Calculated properties

Crystal  Symmetry  System  Method  Result
Hf3Zr3Al6C10  #164  -2% uniaxial strain along [0001]  PET-OMAD-S (machine-learned potential)  strain-induced change in total energy 4.811 meV/atom; σ_uniaxial (tensile > 0) -6.587 GPa
Be2Zn3S3Se2  R3m  -0.75% biaxial strain in the (0001) plane  DFT-PBEsol  strain-induced change in total energy 1.165 meV/atom; direction-averaged in-plane stress σip (positive for tension) -1.231 GPa
TiOsP  #189  -3% biaxial strain in the (10-10) plane, other dimensions held  PET-OMat-S (machine-learned potential)  strain-induced change in total energy 45.25 meV/atom; direction-averaged in-plane stress σip (positive for tension) -18.56 GPa
SnSi3C4  P3m1  +0.75% biaxial strain in the (0001) plane  GFN1-xTB (tight binding)  strain-induced change in total energy 2.003 meV/atom; direction-averaged in-plane stress σip (positive for tension) 3.592 GPa
SnSiO4  Cmmm  -3% biaxial strain in the (001) plane, other dimensions held  PBE+D3(BJ)  strain-induced change in total energy 30.38 meV/atom; direction-averaged in-plane stress σip (positive for tension) -17.24 GPa
ordered Zr0.5Hf0.5O2  #115  +2% biaxial strain in the (001) plane  RPBE  strain-induced change in total energy 14.07 meV/atom; direction-averaged in-plane stress σip (positive for tension) 9.675 GPa
GaBP2  #160  -4.5% biaxial strain in the (0001) plane, other dimensions held  DFT-PBEsol  strain-induced change in total energy 56.23 meV/atom; direction-averaged in-plane stress σip (positive for tension) -13.22 GPa
SrAgNiAs2  #119  +2% biaxial strain in the (001) plane, other dimensions held  MACE-MPA-0 (machine-learned potential)  strain-induced change in total energy 6.210 meV/atom; direction-averaged in-plane stress σip (positive for tension) 2.320 GPa
BaMnSb2  #139  -1% biaxial strain in the (001) plane  PET-OMat-S (machine-learned potential)  strain-induced change in total energy 0.860 meV/atom; direction-averaged in-plane stress σip (positive for tension) -0.443 GPa
HgZnSeTe  #160  -1% uniaxial strain along [11-20]  DFT-PBE  strain-induced change in total energy 0.433 meV/atom; σ_uniaxial (tensile > 0) -0.472 GPa
HfTaAlC  #164  +1.2% uniaxial strain along [0001]  PET-MAD-S 1.6 (machine-learned potential)  strain-induced change in total energy 1.537 meV/atom; σ_uniaxial (tensile > 0) 2.295 GPa
Hg2GeSe4  #82  +1% biaxial strain in the (100) plane  DFT-PBEsol  strain-induced change in total energy 0.568 meV/atom; direction-averaged in-plane stress σip (positive for tension) 0.378 GPa
Na2CaOF2  #123  -0.5% biaxial strain in the (001) plane  DFT-PBE  strain-induced change in total energy 0.245 meV/atom; direction-averaged in-plane stress σip (positive for tension) -0.477 GPa
4H-SiC  P63mc  +4.5% biaxial strain in the (0001) plane, other dimensions held  PET-OMat-S (machine-learned potential)  strain-induced change in total energy 68.73 meV/atom; direction-averaged in-plane stress σip (positive for tension) 20.91 GPa
In2GaAlO6  R3  -4.5% biaxial strain in the (0001) plane, other dimensions held  SevenNet-0 (machine-learned potential)  strain-induced change in total energy 69.13 meV/atom; direction-averaged in-plane stress σip (positive for tension) -24.64 GPa
In2GaAl4P7  #44  +0.5% biaxial strain in the (001) plane  MACE-MPA-0 (machine-learned potential)  strain-induced change in total energy 0.391 meV/atom; direction-averaged in-plane stress σip (positive for tension) 0.560 GPa
Pt6AgIn  #123  -2% biaxial strain in the (110) plane  MACE-MPA-0 (machine-learned potential)  strain-induced change in total energy 9.852 meV/atom; direction-averaged in-plane stress σip (positive for tension) -4.762 GPa
LaYAl2O6  R32  +1% uniaxial strain along [0001]  DFT-r2SCAN  strain-induced change in total energy 1.117 meV/atom; σ_uniaxial (tensile > 0) 3.667 GPa
ordered GeAs0.5P0.5  -  freestanding sheet, +4.5% biaxial strain in its plane  DFT-PBE  strain-induced change in total energy 33.90 meV/atom; mean in-plane 2D stress (positive = tensile) 3.248 N/m
ordered Ge0.25Si0.75O2  #65  +1.5% biaxial strain in the (001) plane  rigid-ion Morse (force field)  strain-induced change in total energy 4.863 meV/atom; direction-averaged in-plane stress σip (positive for tension) 5.772 GPa
CdZnS2  P-4m2  +1% biaxial strain in the (110) plane  RPBE  strain-induced change in total energy 1.026 meV/atom; direction-averaged in-plane stress σip (positive for tension) 0.613 GPa
PdCu4Al4Sn  #8  +0.5% biaxial strain in the (001) plane  PET-OMat-S (machine-learned potential)  strain-induced change in total energy 0.387 meV/atom; direction-averaged in-plane stress σip (positive for tension) 0.806 GPa
orthorhombic tridymite (SiO2)  #20  -2% uniaxial strain along [001]  Tersoff (force field)  strain-induced change in total energy 0.960 meV/atom; σ_uniaxial (tensile > 0) -0.989 GPa
ordered Si0.625Ge0.375  #215  +2.4% biaxial strain in the (111) plane  GFN1-xTB (tight binding)  strain-induced change in total energy 12.57 meV/atom; direction-averaged in-plane stress σip (positive for tension) 3.501 GPa